Q: What does r2SCAN give for Co2SbAsTe2 in P21 (remark: without LO-TO splitting)?
A: The highest-frequency Γ mode without LO–TO splitting is 273 cm^-1.

Task: estimate the PBEsol result for Ag2BaSi2 in I4/mmm, tetragonal (biaxial ε∥ = -2%, (110) plane) (remark: without LO-TO splitting).
Answer: highest-frequency Γ mode without LO–TO splitting 372 cm^-1

Task: estimate the HSE06 result for Ba2H4Pd in I4/mmm, tetragonal (remark: without LO-TO splitting).
Answer: highest-frequency Γ mode without LO–TO splitting 1741 cm^-1

Task: estimate the PBEsol result for CGe3Si6 in Cm, monoclinic (uniaxially strained by -1.5% along [001]) (remark: without LO-TO splitting).
Answer: highest-frequency Γ mode without LO–TO splitting 644 cm^-1

Q: What does PBEsol give for Hg2S2Te3Zn3 in Imm2, orthorhombic ([100] axis strained by +2%, remaining dimensions unchanged) (remark: without LO-TO splitting)?
A: The highest-frequency Γ mode without LO–TO splitting is 259 cm^-1.

Q: What does PBEsol give for M'-yttrium tantalate in P2/c, monoclinic (biaxial ε∥ = -1%, (100) plane) (remark: without LO-TO splitting)?
A: The highest-frequency Γ mode without LO–TO splitting is 803 cm^-1.
When unstrained YTaO4 (M' (modified monoclinic), P2/c) is measured, the highest zone-centre phonon is 818 cm⁻¹ (powder, Raman-active modes only, Raman spectroscopy).

Task: estimate the HSE06 result for CoFe2Pb in F-43m, cubic (remark: doubtful: the run may have ended in a false, metastable or unconverged electronic or spin state; without LO-TO splitting).
Answer: highest-frequency Γ mode without LO–TO splitting 167 cm^-1

Task: estimate the r2SCAN result for Au2Ca2PSb in P3m1, trigonal (at a pressure of 1 GPa) (remark: without LO-TO splitting).
Answer: highest-frequency Γ mode without LO–TO splitting 208 cm^-1